Computed values

We ran LAK on r2SCAN geometries on an In atom (bonded to 6 O; to 5 O without the defect; 3.36 Å from the defect) at an O vacancy (charge +2; the missing O was bonded to 1 In, 1 Ga and 1 Zn; nearest metals Zn at 2.0 Å, Ga at 2.3 Å, In at 2.5 Å, Ga at 3.1 Å and Ga at 3.3 Å) in amorphous form of InGaZnO₄ (remark: such values missed their lab check, which had only other elements; a learned potential made the glass) and found that its quadrupole coupling C_Q of ¹¹⁵In is 122 MHz.